DFT results

According to HSE06, a sheet of HfZrTe2Se2 (+1.6% biaxial strain in its plane) has a calculated smallest direct gap of 0.486 eV.
According to r2SCAN, Ti₂CaBaO₆ in Amm2 (-0.5% biaxial strain in the (001) plane) has a calculated smallest direct gap of 2.822 eV.